Calculated properties

Ni3Sn (Pmmn), (010) surface, ending in 2 Ni over NiSn by r²SCAN -> vacuum work function 4.39 eV